First-principles data

According to DFT (r2SCAN), a Pb-for-vanadium substitution in alpha-zinc orthovanadate (substituted fraction x = 1/4) has a maximum local spin moment of 0.178 Bohr magnetons. According to PET-MAD-S 1.6 (machine-learned potential), the (110) surface of MoP [I41md] (4.5 Å film) has an E_surf of 1.9 J/m^2.